Simulation summary

Q: What does DD-r2SCAN + one-dimensional multiphonon theory with HSE06 coupling give for the vacancy-calcium pair (v_Ga–Ca_Ga) in beta-gallia (first Ga site 4-coordinate by O, mean 1.84 Å, second Ga site 6-coordinate by O, mean 2.00 Å, spin-only moments 2 μB (charge 0) and 1 μB (charge -1)) (remark: the same atoms are lower as another defect; from an extrapolated curve; such values missed their lab check badly, and real capture can be far faster)?
A: The electron capture cross-section σn at room temperature via direct multiphonon emission, defect charge q = 0 before capture is 3.6e-22 cm².

Q: What does r2SCAN on HSE06 geometries give for the silicon-boron pair (Si_Hf–B_Si) in hafnon (hafnium orthosilicate) (charge -2, spin 1/2, about Cs symmetry, nucleus: O with 2 Si at 1.63 to 1.80 Å and 1 Hf at 2.38 Å, 1.8 Å from the atom with the most spin)?
A: The nuclear quadrupole coupling constant of ¹⁷O is -4.22 MHz and the local spin population from Voronoi analysis is 0.051 electrons.

Q: What does DFT (r2SCAN) give for V_O with 2 N substituting for 2 adjacent O, near the amorphous HfO₂/amorphous In₂O₃ interface (z = 0.0 Å into amorphous HfO₂, with z = 0 at interface 1) (remark: one site in one model; involves a charge at which two N have bonded as N2 or its anion; the defect moves or rebonds away from this site; includes a wider rearrangement of the stack; an unsure charge correction; its depth differs with its charge; the same calculation in HSE06 missed its lab check)?
A: The +6/+5 CTL referenced to the VBM of amorphous In₂O₃ is 0.82 eV.

Task: estimate the r2SCAN+rVV10 result for a wurtzite Al₀.₆₇Sc₀.₃₃N(0001) film sandwiched between two Mo(110) electrodes under short-circuit boundary conditions (8 cation planes thick, ordered alloy with zigzag chains of the rarer cation, bcc Mo strained to fit the film, abrupt single-domain model, polarized from bottom to top, with one N moved from the film's outermost layer into the electrode at the top interface, one per 83 Å², neutral cell, planes counted from the interface that the polarization points away from) (remark: not checked against measurements).
Answer: average Bader charge of the cations in cation plane 1 2.18 e, average Bader charge of the cations in cation plane 2 2.23 e, average Bader charge of the cations in cation plane 3 2.23 e, average Bader charge of the cations in cation plane 4 2.23 e, average Bader charge of the cations in cation plane 5 2.23 e and average Bader charge of the cations in cation plane 6 2.23 e

Task: estimate the optB88-vdW//rev-vdW-DF2 result for the surface reaction Al(CH₃)Cl* → AlCl* + CH₃* on η2 CuAl(001) (Al/Cu termination, b < c < a setting) (remark: this method puts whole depositions too far uphill).
Answer: reaction energy with each species adsorbed separately 0.04 eV

Task: estimate the LAK on r2SCAN geometries result for a Ga atom (bonded to 4 O; 3.74 Å from the defect) at an O vacancy (charge +2; the missing O was bonded to 2 Ga and 1 Zn; nearest metals Zn at 2.0 Å, Ga at 2.3 Å, Ga at 2.6 Å, In at 3.0 Å and Ga at 3.7 Å) in amorphous multicomponent oxide with In, Ga and Zn cations in a mole ratio of 1:4:1 (remark: such values missed their lab check; a learned potential made the glass; includes a lasting rearrangement of the glass).
Answer: C_Q(⁷¹Ga) 27.2 MHz

Q: What does DFT (r2SCAN) give for BaF₂ (barium difluoride) (space group Fm-3m, cubic) (cubic fluorite, shear plane (111), shear direction [11-2], all other σij = 0)?
A: The τ_true(γ = 1.4%) is 0.35 GPa, the τ_true(γ = 3.5%) is 0.89 GPa, the τ_true(γ = 7%) is 1.77 GPa, the τ_true(γ = 10.5%) is 2.65 GPa, the τ_true(γ = 14%) is 3.56 GPa and the τ_true(γ = 17.5%) is 4.47 GPa.

Q: What does HSE06-D3(BJ)//r2SCAN+rVV10 give for the etch step (*NH)2(*O)SiF + HF(g) + H2O(g) → (*NH)2SiF2 + *OH + H2O(g) (HF breaking the Si-O back bond, with H2O as the proton's relay) on amorphous Si₂N₂O surface with 1.7 NH₂/nm², 3.4 OH/nm² and 3.4 NH/nm² (at the Si initially coordinated to one F (1.59 Å), one O (1.64 Å) and two N (1.69, 1.71 Å), cleavage of its 1.64 Å bond, 1.18 nm² surface cell) (remark: r2SCAN+rVV10 missed its lab check on barriers; a lower path may exist; a proton is already shared or passed in the adsorbed state; its edge-sharing tetrahedra may be unusually reactive; one patch of a glass that a learned potential made; one site of one small amorphous model; the surface is metastable, as it has a lower form)?
A: The ΔE‡ relative to the adsorbed reactants is 2.40 eV.

Task: estimate the r2SCAN with semicore states result for a Ga atom (bonded to 4 O at 1.82 to 1.87 Å) in indium gallium oxide (amorphous, 3 In per 1 Ga) (quenched structure 6, no defects) (remark: such values missed their lab check; a learned potential made the glass).
Answer: C_Q(⁷¹Ga) -7.1 MHz

Task: estimate the r2SCAN+rVV10 result for the Mo/o-Hf₀.₅Zr₀.₅O₂/Mo stack in short circuit ((001)-oriented Pca2_1 film, (110)-oriented metal) (N = 8 cation planes, ordered solid solution, bcc Mo coherently strained to the film, abrupt single-domain slab, polarization measured from cubic Fm-3m fluorite, P along bottom→top, one H atom inserted between cation planes 2 and 3 from the bottom, one H per 79 Å² in-plane, neutral cell, planes indexed from the interface the polarization points away from) (remark: not checked against measurements).
Answer: average Bader charge of the cations in cation plane 7 2.66 e and average Bader charge of the cations in cation plane 8 2.26 e

Q: What does ωB97M-V//r2SCAN+rVV10 give for the reaction H2(g) + Cl* → H* + HCl(g) (exchange with a surface group; the molecule's H atom bonds to the surface group's Cl atom, and the rest of the molecule stays on the surface) at a surface Ga atom on otherwise bare GaAs(111)A-(2 × 2) surface (H on an adjacent As, 1.66 nm² surface cell) (remark: not checked against measurements)?
A: The ΔE_ads before reaction (negative if bound) is -0.11 eV, the energy change on going from the separated reactants to the separated products is 1.16 eV, the reaction energy ΔE, separated reactants → adsorbed products (before desorption) is 0.84 eV and the energy cost of desorbing the gaseous product from the surface is 0.32 eV.

Q: What does r2SCAN+rVV10//rev-vdW-DF2 give for SiCl₂I₂(ads) on the mixed Ni–Si termination of NiSi(010) (unit cell edges b < a < c) (remark: the same calculation in rev-vdW-DF2 missed its lab check)?
A: The adsorption energy E_ads (negative = bound) is -0.90 eV and the E_form using HCl, SiH₄, HI and H₂ gases as references is -3.89 eV.

Q: What does r2SCAN ΔSCF give for the vacancy-phosphorus pair (v_Ga–P_N) in GaN (gallium(III) nitride) (charge -3, atom: N with 3 Ga at 1.84 to 1.85 Å, 2.2 Å from the defect) (remark: such values missed their lab check)?
A: The ΔEB(N 1s) relative to the perfect crystal is -2.57 eV, the initial-state term of ΔEB(N 1s) (defective minus perfect crystal) is -2.57 eV and the ΔEB(N 1s) due to final-state effects (vs. the pristine host) is 0.00 eV.

Task: estimate the DFT (r2SCAN) result for Ni₂Si (dinickel silicide) (space group Pnma, orthorhombic) (Co₂Si structure with b < a < c, sheared on the (101) plane in the [010] direction, remaining stresses relaxed to zero).
Answer: strain energy at 1.4% shear strain 0.5 meV atom⁻¹, strain energy at 3.5% shear strain 3.1 meV atom⁻¹, strain energy at 7% shear strain 12.3 meV atom⁻¹, strain energy at 10.5% shear strain 26.6 meV atom⁻¹, strain energy at 14% shear strain 44.7 meV atom⁻¹ and strain energy at 17.5% shear strain 65.0 meV atom⁻¹

Q: What does hybrid DFT (HSE06) give for the sulfur-germanium pair (S_N–Ge_Al) in AlN (aluminium nitride) (charge -1, spin 1/2, about Cs symmetry, nucleus: Al with 4 N at 1.89 to 1.92 Å and 1 Ge at 2.58 Å, 2.58 Å from the atom with the most spin, mean of 2 alike) (remark: the isotropic part lacks core polarization)?
A: The ²⁷Al principal hyperfine constant Aii (smallest in magnitude) is -2.65 MHz, the ²⁷Al principal hyperfine constant Aii (middle in magnitude) is -2.77 MHz and the largest-magnitude principal value of the ²⁷Al hyperfine tensor is 14.5 MHz.

Q: What does G0W0@ωB97X-D3(BJ)//ωB97X-D3(BJ) give for gaseous Mo(C2Me2)(CO)5 (name: (2-butyne)pentacarbonylmolybdenum) (remark: not checked against measurements)?
A: The IE of occupied level 19, numbered from the top with degenerate levels merged is 24.3 eV, the IE of occupied level 20, numbered from the top with degenerate levels merged is 25.6 eV, the IE of occupied level 21, numbered from the top with degenerate levels merged is 33.7 eV and the IE of occupied level 22, numbered from the top with degenerate levels merged is 34.4 eV.